Computed values

formula  space group  system  functional  result
zinc-blende AlN  -  biaxial ε$_{∥}$ = -1%, (001) plane  optB88-vdW  energy relative to the unstrained cell 1.825 meV/atom; mean in-plane stress, positive in tension -2.817 GPa
PNO  #24  biaxial ε$_{∥}$ = -1%, (010) plane  PET-MAD-S 1.6 (machine-learned potential)  energy relative to the unstrained cell 1.382 meV/atom; mean in-plane stress, positive in tension -1.888 GPa
In$_{2}$PbGeTe$_{2}$  #8  biaxial ε$_{∥}$ = +1%, (001) plane  vdW-DF3-opt2  energy relative to the unstrained cell 0.899 meV/atom; mean in-plane stress, positive in tension 0.524 GPa
InGa$_{2}$Al$_{2}$As$_{5}$  #119  uniaxially strained by -1.5% along [110]  SevenNet-0 (machine-learned potential)  energy relative to the unstrained cell 0.897 meV/atom; uniaxial stress, positive in tension -0.769 GPa
TaMnIrAl  #216  +1.5% [111] uniaxial strain, lateral dimensions fixed  MACE-MPA-0 (machine-learned potential)  energy relative to the unstrained cell 3.765 meV/atom; uniaxial stress, positive in tension 5.495 GPa
GaAl$_{2}$PAs$_{2}$  #156  biaxial ε$_{∥}$ = +2.4%, (0001) plane  PET-OMat-S (machine-learned potential)  energy relative to the unstrained cell 12.15 meV/atom; mean in-plane stress, positive in tension 3.469 GPa
Cs2GeCl5I  I4mm  +1.5% biaxial strain in the (110) plane  DFT (PBEsol)  energy relative to the unstrained cell 0.727 meV/atom; mean in-plane stress, positive in tension 0.233 GPa
CdSnZn$_{2}$Te$_{4}$  #82  +1.5% [001] uniaxial strain, lateral dimensions fixed  DFT (r2SCAN)  energy relative to the unstrained cell 1.035 meV/atom; uniaxial stress, positive in tension 0.647 GPa
BSi2As  I-42d  -0.5% biaxial strain in the (100) plane  MACE-MPA-0 (machine-learned potential)  energy relative to the unstrained cell 0.317 meV/atom; mean in-plane stress, positive in tension -0.626 GPa
InAl3PSb3  R3m  -3% uniaxial strain along [11-20]  DFT (r2SCAN)  energy relative to the unstrained cell 7.319 meV/atom; uniaxial stress, positive in tension -2.781 GPa
MgCd3SSe3  R3m  +2% biaxial strain in the (0001) plane  PET-OMat-S (machine-learned potential)  energy relative to the unstrained cell 5.780 meV/atom; mean in-plane stress, positive in tension 1.603 GPa
AlSnTe$_{3}$  #162  biaxial ε$_{∥}$ = +2%, (0001) plane  rVV10  energy relative to the unstrained cell 7.352 meV/atom; mean in-plane stress, positive in tension 1.703 GPa